Task: estimate the r²SCAN+rVV10 result for tetragonal Ag<sub>3</sub>GeTe<sub>4</sub> (110) (space group I-42m).
Answer: E<sub>surf</sub> 0.43 J/m^2